Within PET-MAD-S 1.6 (machine-learned potential), La2Fe2CoPtB4 (C222) (+1.5% uniaxial strain along [001]) is found to have an atomic volume of 14.2 Å3/atom.

W2Mo2CrC5 (Pm) (Amm2 site ordering, fraction of unlike pairs = 0%) was studied in PBEsol, where its atomic volume equals 9.9 Å3/atom.